Computed values

NaLiBa6N2 in P-6m2, neutral N vacancy, 30-atom cell, from the pure elements by PBEsol (remark: doubtful) => E_f 2.03 eV